Formula & Space group & Theory & Remark & Mixing energy relative to Sn2Sb2STe4 and Sn2As2STe4 in the P-3m1 structure [meV atom⁻¹] \\
\hline
monoclinic Sn2SbAsSTe4 & #12 & SOGGA & doubtful: it includes the strain energy of another functional's geometry & 5.826 \\